Computed values

formula, symmetry, system, method, remark, defect formation energy [eV]
Sn4S7Te, Pm, "neutral Sn-on-S antisite (site 4 of 7), 24-atom cell, from the pure elements", r²SCAN+SOC, doubtful: it includes the strain energy of another functional's geometry, 1.98
BiPt2Sb, "P-6m2, hexagonal", "neutral Pt vacancy, 32-atom supercell, referenced to the pure elements", HSE06 hybrid DFT, doubtful: it includes the strain energy of another functional's geometry, 0.76
RuTa2, "Cmcm, orthorhombic", "neutral Ta vacancy (next to 6 Ru and 8 Ta), supercell size: 36 atoms, chemical potential limit: Ru-rich", optB88-vdW, doubtful: it includes the strain energy of another functional's geometry, 1.25
VW3S7Te, "P3m1, trigonal", "neutral W vacancy (site 3 of 3), 36-atom supercell, referenced to the pure elements", DFT-LDA, doubtful: it includes the strain energy of another functional's geometry, 6.12